Q: What does r²SCAN give for W on Si's site near the interface of SiO2 on Si3N4 (1.2 Å into the amorphous SiO2 from interface 2, at a site bonded to 1 N + 3 O) (remark: one site in one model; shallow levels aren't counted; includes a wider rearrangement of the stack)?
A: The stable charge state q at EF = EV (amorphous Si3N4) is 1 e and the thermodynamically stable charge state for EF at the a-Si3N4 CBM is -2 e.